rev-vdW-DF2//r2SCAN+rVV10 predicts that the removal of one surface atom as AlF3(g) on initially bare amorphous Al2O3, after adsorbing 7.2 HF per nm² (1.11 nm² cell) (remark: not checked against measurements; a rebuilt layer, which a real surface needn't reach; an upper bound; one patch of a glass that a learned potential made) has an energy cost of removal at the easiest site found, with any ligands abstracted from the surface of 3.94 eV. r²SCAN predicts that Ru segregant at the Al-terminated Mo(110)/α-Al₂O₃(0001) coincidence interface (solute on an Mo site 1.7 Å from the interface, one per 0.77 nm², 11:4 cell match, 7.1° rotation, Al₂O₃ strain 2.4% and -3.9%) (remark: not checked against measurements; an idealized interface, with no sites tried inside the Al2O3; the cell's two interfaces act on each other across the thin layer) has a ΔE_seg (bulk Mo substitutional reference, negative = exothermic segregation) of -0.74 eV. transition-state theory on r2SCAN+rVV10 predicts that the reaction O-[C5H13O2Si]* + MoO2Cl2 → O-MoO2Cl* + [C5H13O2Si]Cl at a full inhibitor layer of trimethoxy(propyl)silane (bound by Si(nPr)(OMe)3 + H* → SiC5H13O2* + CH4O; 1.8 per nm²) on TiN(111), with a full layer of O in the places of the next N, and H on one O in three (1.62 nm² cell, gas at 10 Pa) (remark: not checked against measurements; a surface atom is drawn up, over an unknown barrier; from a constrained structure, not a true saddle; other bonds change too; the adsorbed precursor is ionized, so this holds only at about one per cell; with estimated vibrations) has a log10 of the forward prefactor in s⁻¹ at 400 °C, with the adsorbed state as the initial state of 12.0 and a log10 k_fwd (k_fwd in s⁻¹, adsorbed reactant) at 400 °C of 5.3. r2SCAN+rVV10 predicts that a bilayer of α-In2Se3 (fourfold side down) on α-In2Se3 (fourfold side up) with its upper layer shifted 1/6 of the cell's long diagonal from AcBbA AbBcA stacking (at +1% biaxial strain, sites lettered from the bottom, anions in capitals, AcBbA BcCaB is at 1/3) (remark: not checked against measurements; a layer's own planes slip at some shifts, so it may keep its form only by symmetry) has a ΔE_stack vs. AcBbA BcCaB of 53.89 meV per unit cell, a van der Waals gap (distance between facing atomic planes) of 3.400 Å and a ΔV (top vacuum − bottom vacuum) of -16.0 mV. r2SCAN-D4/SMD//B3LYP-D4 with no outer waters and a literature proton hydration energy gives the aqueous half-reaction [MoOF2(OH)2]⁻ + H2O + e⁻ ⇌ [MoF2(OH)4]²⁻ (remark: the same calculation in ωB97M-V/SMD missed its lab check; the method's mean absolute error on like measurements is 0.26 V) a standard redox potential (vs. SHE) of -1.57 V. r2SCAN+rVV10 gives a cluster of 5 Co atoms on a single layer of 1T-HfS₂ (most stable structure located, not reacted with the substrate) (remark: this method missed its lab check; rests on an intact structure that is metastable against reacting with the surface; the flat form isn't level; the reference is hcp Co, though this method puts fcc lower) a formation energy per atom with respect to bulk metal of 1.53 eV. r2SCAN+rVV10 gives a free-standing (100) film of 6 cation layers cut from rutile (P42/mnm) TiO2 (2×2 cell, with 1 NH3 taken up on each face per 54 Å² cell) (remark: not checked against measurements; sensitive to the arrangement of H; the k-mesh can miss a band edge) a depth of the bulk conduction band minimum below the mean vacuum level of the two faces of 4.26 eV. r2SCAN-D4//ωB97X-D3(BJ) gives the gas-phase dissociative electron attachment e⁻ + c-C4H2F4 → C4H2F3⁻ (SMILES F[C]1C=CC1(F)F) + F (parent molecule: 3,3,4,4-tetrafluorocyclobutene) (remark: not checked against measurements) an Eth (thermochemical, 0 K) of 3.67 eV. ωB97X-D3(BJ) gives gaseous MoH(CO)4⁻ (singlet, anion of: tetracarbonylhydridomolybdenum) a q_Hirshfeld(Mo) of 0.15 e, a q_Hirshfeld(H) of -0.24 e, a lowest net charge of one carbonyl ligand from Hirshfeld population analysis of -0.27 e and a maximum Hirshfeld ligand charge q_max(CO) of -0.18 e. RPBE + dilute-defect thermodynamics predicts that Si on Ti's site in TiSi (Pnma) (remark: not checked against measurements) has a low-temperature effective formation energy at exact stoichiometry of 3.22 eV. PBEsol ΔSCF on r2SCAN+rVV10 geometries predicts that a surface O atom (bonded to 2 Hf, and to C of the adsorbate; 1.8 Å below the adsorbate-free surface's top heavy atom) beside reacted CH2 (turned into CH3 (with H from the slab, on O)) on HfO₂ (amorphous, 6.7 surface OH per nm²) (adsorption density 0.84 nm⁻²) (remark: its lab check passed, but had no case like this; one small patch, and a learned potential made the glass; other products may be lower) has an O 1s binding energy (referenced to the vacuum level of the adsorbate-free surface, calibrated to one measured line) of 536.00 eV and an O 1s binding energy shift relative to the substrate peak of 1.49 eV. rev-vdW-DF2 gives NH₂ adsorbed on Br-precovered Mo(110) with 6.2 Br atoms per nm² (A = 1.12 nm²) a Bader charge on the adsorbate (net) of -0.48 e, a work function shift upon adsorption of -0.12 eV and an ω_max of the adsorbate (harmonic) of 3398 1/cm. HSE06-D3//r2SCAN+rVV10 gives SiCl₄ on unpassivated In₀.₅Ga₀.₅As(110) (coverage 0.69 per nm², reacted: split into SiCl3 (on As) and Cl (on Ga), 1 Si-Cl bond opened) (remark: the same calculation in r2SCAN+rVV10 missed its lab check; the alloy is an ordered stand-in; other products may be lower) a reaction energy for chemisorption from the gas, with reaction at the surface (negative = exothermic) of -1.70 eV. LAK predicts that Hf₅Ir₃ (#193) (r2SCAN lattice parameters and atomic positions) has a ρ₀λ product along a (constant mean free path approximation) of 29.6 ×10⁻¹⁶ Ω m², a resistivity–mean free path product for transport along c, constant-λ approximation of 13.4 ×10⁻¹⁶ Ω m² and a resistivity scaling figure of merit ρλ (constant-λ approximation, from orientation-averaged σ) of 21.2 ×10⁻¹⁶ Ω m². PBEsol ΔSCF on r2SCAN+rVV10 geometries gives a C atom (bonded to 3 H and N, and to Ru of the surface; one of 4 alike) of intact adsorbed Ta(NMe2)5 on pristine RuAl(110) (adsorption density 1.00 nm⁻²) (remark: not checked against measurements; at best metastable, as a reacted form is lower) a C 1s binding energy shift relative to C bonded to 3 H and N in gas-phase Ta(NMe2)5, with the work function of the adsorbate-free surface added of -0.67 eV. RPBE ΔSCF on r2SCAN+rVV10 geometries predicts that a Cl atom (in Cl2Si; bonded to Si) of reacted Si2Cl6 (split into ClSi (on Ru), 3 × Cl (on Ru) and Cl2Si (on Ru)) on clean Ru(0001) surface (adsorption density 0.99 nm⁻²) (remark: not checked against measurements; other products may be lower) has a Cl 2p3/2 CLS vs. Si-bonded Cl in gas-phase Si₂Cl₆ (WF of the adsorbate-free surface added) of -2.42 eV.